Calculated properties

HgSb2S4 in C2/m, no. 12 by r2SCAN meta-GGA => high-frequency dielectric constant ε∞ (r2SCAN) 9.44